Simulation summary

We ran binary-encounter-Bethe (BEB) theory on G0W0 levels//ωB97X-D3(BJ) on gaseous nacnac (name: the neutral radical of the N,N'-dimethyl-2,4-pentanediiminato ligand) (remark: not checked against measurements) and found that its electron kinetic energy at the ionisation cross-section peak (E_peak) is 74 eV.
When gaseous SiHFClBr (name: bromochlorofluorosilane) is calculated with binary-encounter-Bethe (BEB) theory on G0W0 levels//ωB97X-D3(BJ) (remark: not checked against measurements), the electron kinetic energy at the ionisation cross-section peak (E_peak) is 73 eV.
When gaseous Al(CH2Ph)Cl2 (name: (benzyl)dichloroaluminium) is calculated with binary-encounter-Bethe (BEB) theory on G0W0 levels//ωB97X-D3(BJ) (remark: not checked against measurements), the electron kinetic energy at the ionisation cross-section peak (E_peak) is 70 eV.
When gaseous AlCl(OSiMe3) (name: chloro(trimethylsiloxo)aluminium) is calculated with binary-encounter-Bethe (BEB) theory on G0W0 levels//ωB97X-D3(BJ) (remark: not checked against measurements), the electron kinetic energy at the ionisation cross-section peak (E_peak) is 69 eV.
When gaseous Zn(SiMe3) (name: (trimethylsilyl)zinc) is calculated with binary-encounter-Bethe (BEB) theory on G0W0 levels//ωB97X-D3(BJ) (remark: not checked against measurements), the electron kinetic energy at the ionisation cross-section peak (E_peak) is 66 eV.
When gaseous SnCl2(NH3) (name: amminedichlorotin) is calculated with binary-encounter-Bethe (BEB) theory on G0W0 levels//ωB97X-D3(BJ) (remark: not checked against measurements), the electron kinetic energy at the ionisation cross-section peak (E_peak) is 62 eV.
When gaseous B(OMe) (name: methoxoboron) is calculated with binary-encounter-Bethe (BEB) theory on G0W0 levels//ωB97X-D3(BJ) (remark: not checked against measurements), the electron kinetic energy at the ionisation cross-section peak (E_peak) is 78 eV.
When gaseous Si2H5(NiPr2) (name: (diisopropylamino)disilane) is calculated with binary-encounter-Bethe (BEB) theory on G0W0 levels//ωB97X-D3(BJ) (remark: not checked against measurements), the electron kinetic energy at the ionisation cross-section peak (E_peak) is 68 eV.
When gaseous BBr3(CO) (name: tribromo(carbonyl)boron) is calculated with binary-encounter-Bethe (BEB) theory on G0W0 levels//ωB97X-D3(BJ) (remark: not checked against measurements), the electron kinetic energy at the ionisation cross-section peak (E_peak) is 65 eV.
When gaseous GeMe(SiH3) (name: methyl(silyl)germanium) is calculated with binary-encounter-Bethe (BEB) theory on G0W0 levels//ωB97X-D3(BJ) (remark: not checked against measurements), the electron kinetic energy at the ionisation cross-section peak (E_peak) is 56 eV.
We ran binary-encounter-Bethe (BEB) theory on G0W0 levels//ωB97X-D3(BJ) on gaseous Te(SiMe3)Cl (name: chloro(trimethylsilyl)tellurium) (remark: not checked against measurements) and found that its electron kinetic energy at the ionisation cross-section peak (E_peak) is 62 eV.
When gaseous AlH(NMe2)2 (name: bis(dimethylamido)hydridoaluminium) is calculated with binary-encounter-Bethe (BEB) theory on G0W0 levels//ωB97X-D3(BJ) (remark: not checked against measurements), the electron kinetic energy at the ionisation cross-section peak (E_peak) is 71 eV.
We ran binary-encounter-Bethe (BEB) theory on G0W0 levels//ωB97X-D3(BJ) on gaseous GeCl3(NC4H8) (name: trichloro(pyrrolidino)germane) (remark: not checked against measurements) and found that its electron kinetic energy at the ionisation cross-section peak (E_peak) is 71 eV.
When gaseous ZnEtCl (name: chloro(ethyl)zinc) is calculated with binary-encounter-Bethe (BEB) theory on G0W0 levels//ωB97X-D3(BJ) (remark: not checked against measurements), the electron kinetic energy at the ionisation cross-section peak (E_peak) is 76 eV.
We ran binary-encounter-Bethe (BEB) theory on G0W0 levels//ωB97X-D3(BJ) on gaseous SiH2(PH3) (name: dihydrido(phosphine)silicon) (remark: not checked against measurements) and found that its electron kinetic energy at the ionisation cross-section peak (E_peak) is 54 eV.
When gaseous PHMe2 (name: dimethylphosphine) is calculated with binary-encounter-Bethe (BEB) theory on G0W0 levels//ωB97X-D3(BJ) (remark: not checked against measurements), the electron kinetic energy at the ionisation cross-section peak (E_peak) is 66 eV.
We ran binary-encounter-Bethe (BEB) theory on G0W0 levels//ωB97X-D3(BJ) on gaseous SiH2(OtBu) (name: (tert-butoxo)dihydridosilicon) (remark: not checked against measurements) and found that its electron kinetic energy at the ionisation cross-section peak (E_peak) is 72 eV.
When gaseous SnMeF (name: fluoro(methyl)tin) is calculated with binary-encounter-Bethe (BEB) theory on G0W0 levels//ωB97X-D3(BJ) (remark: not checked against measurements), the electron kinetic energy at the ionisation cross-section peak (E_peak) is 72 eV.
We ran binary-encounter-Bethe (BEB) theory on G0W0 levels//ωB97X-D3(BJ) on gaseous SnH2(PMe3) (name: dihydrido(trimethylphosphine)tin) (remark: not checked against measurements) and found that its electron kinetic energy at the ionisation cross-section peak (E_peak) is 60 eV.
When gaseous PH2(OMe) (name: methoxyphosphine) is calculated with binary-encounter-Bethe (BEB) theory on G0W0 levels//ωB97X-D3(BJ) (remark: not checked against measurements), the electron kinetic energy at the ionisation cross-section peak (E_peak) is 74 eV.
We ran binary-encounter-Bethe (BEB) theory on G0W0 levels//ωB97X-D3(BJ) on gaseous SnCl4(OH2) (name: aquatetrachlorotin) (remark: not checked against measurements) and found that its electron kinetic energy at the ionisation cross-section peak (E_peak) is 70 eV.
When gaseous SiF(NMe2)2 (name: bis(dimethylamido)fluorosilicon) is calculated with binary-encounter-Bethe (BEB) theory on G0W0 levels//ωB97X-D3(BJ) (remark: not checked against measurements), the electron kinetic energy at the ionisation cross-section peak (E_peak) is 76 eV.